First-principles data

ordered MoS$_{0.25}$Se$_{1.75}$ [P3m1], -0.8% equibiaxial strain in (0001); GFN1-xTB (tight binding) (remark: doubtful: it relaxed to a cell whose proportions differ from the given one's by over 8%); computed band gap 0.65 eV
ordered Nb$_{0.25}$Ta$_{0.75}$Si [Pmmm]; PET-OMat-S (machine-learned potential); volume 16.0 Å³/atom
nickel germanate [Fd$\bar{3}$m], opposite spins on successive (001) layers; PBEsol+U; largest spin moment on one atom 1.676 μB [expt.: Ni2GeO4 (spinel, Fd-3m): ordered moment 2.2 μB (for Ni, neutron diffraction)]
TiMoCo2Si2 [Pmc21], at 4 GPa; PBEsol; longest distance from Mo to its first shell of neighbours 2.837 Å; change in volume -1.647 %
NaMnAs [P4/nmm]; TASK; magnetic moment 0.00 μB/atom
SnGeO3 [Amm2]; LDA; hole mass (harmonic mean over directions) 1.450 m_e
Zn$_{3}$InAlO$_{6}$ [R3m], +1% equibiaxial strain in (0001); PBEsol; volume 11.6 Å³/atom
ordered KCl$_{0.5}$Br$_{0.5}$ [R$\bar{3}$m], ε_[11$\bar{2}$0] = +1.5%, uniaxial; PBE; volume 34.8 Å³/atom
cubic lithium antimonide; PBE; lowest optical phonon at the zone centre (negative if imaginary) 168.5 cm⁻¹; mean electronic relative permittivity 10.18; long-wavelength refractive index (mean over directions) 3.191; birefringence (extraordinary less ordinary index) 0.000
Ag2Cu2Al3 [I4mm], -0.5% biaxial strain in the (001) plane; r2SCAN; volume 14.5 Å³/atom
ZrSSe, 2D form, at the lattice parameters of PtSSe; HSE06; computed band gap 1.04 eV
alpha-germanium nitride, +1% equibiaxial strain in (10$\bar{1}$0); r2SCAN; computed band gap 2.60 eV